[Meep, on r²SCAN+U with the gap of HSE06] LiCuO2 in C2/m, no. 12: wire-grid extinction ratio at 248 nm = 25.2 dB, wire-grid transmittance at 248 nm = 44 %